Q: What does optB88-vdW//r2SCAN+rVV10 give for the reaction MoCl5 → MoCl4* + Cl* at a full inhibitor layer of (dimethylamino)trimethylsilane (bound by SiMe3(NMe2) → SiC5H14N* + ½ H2; 2.2 per nm²) on bare Ru(101̄0) slab (0.92 nm² cell) (remark: not checked against measurements; its electronic state is in doubt; r2SCAN+rVV10's magnetism here may be an artefact)?
A: The ΔE_TS (vs. separated reactants) is -4.65 eV, the activation energy from the adsorbed state is 0.38 eV, the transition-state energy difference between the inhibited and uninhibited surfaces (inhibited − uninhibited, each at its best site) is 1.93 eV and the reaction energy to the adsorbed products, relative to the separated reactants is -4.66 eV.

Task: estimate the ωB97M-V//r2SCAN+rVV10 result for the reaction Hf(NMe2)4 → HfC8H24N4(H)* (in which the surface's O-H bond parts, with what it took from the surface in brackets; Hf(NMe2)4 = tetrakis(dimethylamido)hafnium) at a full inhibitor layer of butanoic acid (bound by nPrCOOH + OH* → C4H7O2* + H2O; 5.0 per nm²), less one molecule per cell, on amorphous HfO2 with 6.7 OH per nm² (1.19 nm² cell) (remark: not checked against measurements; one patch of a glass that a learned potential made).
Answer: ΔE_TS (vs. separated reactants) 0.07 eV and activation energy from the adsorbed state 1.07 eV

Q: What does r2SCAN+rVV10 give for the reaction AlMe2(OiPr) → AlMe(OiPr)* + Me* (AlMe2(OiPr) = isopropoxodimethylaluminium) at a full inhibitor layer of butanethiol (bound by BuSH → C4H9S* + ½ H2; 6.1 per nm²), less one molecule per cell, on bare W(110) slab (1.48 nm² cell) (remark: not checked against measurements; from a constrained structure, not a true saddle; the inhibitors move aside, over an unknown barrier; the reference layer relaxed to a lower form; the top may be a constrained point on the way into the layer)?
A: The ΔE_TS (vs. separated reactants) is 0.11 eV and the transition-state energy difference between the inhibited and uninhibited surfaces (inhibited − uninhibited, each at its best site) is 3.09 eV.

Q: What does rev-vdW-DF2//r2SCAN+rVV10 give for the reaction Ru(tmm)(CO)3 → Ru(CO)3* + tmm* (Ru(tmm)(CO)3 = tricarbonyl(trimethylenemethane)ruthenium) on bare Cu(111) (0.88 nm² cell) (remark: r2SCAN+rVV10 missed its lab check on barriers; crowded by its periodic images; the saddle covers only part of the step; the saddle may be that of another motion)?
A: The ΔE_TS (vs. separated reactants) is 0.00 eV and the max ΔE‡ from a minimum on the path is 0.54 eV.

Task: estimate the r2SCAN+rVV10 result for the reaction MoCl5 → MoCl4* + Cl* at a full inhibitor layer of benzoic acid (bound by PhCOOH → C7H5O2* + ½ H2; 5.6 per nm²), less one molecule per cell, on TiN(100) (clean surface) (1.78 nm² cell) (remark: not checked against measurements; the top may be a constrained point on the way into the layer).
Answer: ΔE_TS (vs. separated reactants) 1.04 eV and transition-state energy difference between the inhibited and uninhibited surfaces (inhibited − uninhibited, each at its best site) 6.67 eV

Task: estimate the HSE06-D3(BJ)//r2SCAN+rVV10 result for the reaction O-[C3H9Si]* + TiBr4 → O-TiBr3* + [C3H9Si]Br at a full inhibitor layer of (dimethylamino)trimethylsilane (bound by SiMe3(NMe2) + H* → SiC3H9* + C2H7N; 2.8 per nm²) on amorphous SiO2 with 4.1 OH per nm² (1.45 nm² cell) (remark: not checked against measurements; one patch of a glass that a learned potential made; the slab has a lower form).
Answer: ΔE_TS (vs. separated reactants) 1.35 eV, activation energy from the adsorbed state 2.03 eV, reaction energy to the adsorbed products, relative to the separated reactants -0.22 eV and reaction energy including product desorption, relative to the separated reactants -0.34 eV